Within r2SCAN, a (10$\bar{1}$0)-oriented surface of Ba2 Ge1 (space group P$\bar{6}$2m, #189) is found to have a surface energy of 0.43 J/m2. The (20-21) surface of Ti2GaN (space group P63/mmc) was studied in r2SCAN, where its surface energy equals 1.90 J/m2. A (010)-oriented surface of Al1 Mg1 P3 Si1 (space group Cc, #9) was studied in r2SCAN, where its surface energy equals 0.87 J/m2. A (110)-oriented surface of BiO$_{2}$ (bismuth dioxide) (space group C2/c, #15) was studied in r2SCAN+rVV10, where its surface energy equals 0.85 J/m2. Within r2SCAN+rVV10, a (10$\bar{1}$)-oriented surface of Hg1 In6 Te4 (space group P$\bar{1}$, #2) (remark: perhaps lowered by a distortion) is found to have a surface energy of 0.36 J/m2. Within r2SCAN+rVV10, a (0001)-oriented surface of Bi2 In1 Rh3 (space group P$\bar{6}$m2, #187) is found to have a surface energy of 1.17 J/m2. Within r2SCAN, a (010)-oriented surface of Mo1 Re1 Si2 (space group P2$_{1}$, #4) is found to have a surface energy of 2.46 J/m2. Within r2SCAN+rVV10, a (0001)-oriented surface of Br1 Cs1 Na8 (space group R3m, #160) is found to have a surface energy of 0.26 J/m2. Within PBEsol, the (211) surface of B2 RhAl (space group Pm-3m) is found to have a surface energy of 2.36 J/m2. Within r2SCAN, a (011)-oriented surface of ordered RbGa$_{0.5}$Al$_{0.5}$Sn$_{2}$ (space group P2$_{1}$, #4) is found to have a surface energy of 0.36 J/m2. A (031)-oriented surface of Ir2 Mo1 (space group Pmmn, #59) was studied in r2SCAN, where its surface energy equals 2.88 J/m2. A (10$\bar{1}$1)-oriented surface of Nb3 O6 Ti1 (space group R$\bar{3}$, #148) was studied in r2SCAN, where its surface energy equals 0.92 J/m2.